Calculated properties

Task: estimate the r²SCAN-L result for Al8CoPtNi2 [C2/m] (remark: doubtful: the cell and its end members may not have kept one structure).
Answer: ΔE_mix vs. Cmmm Al4PtNi and Cmmm Al4CoNi 29.41 meV atom⁻¹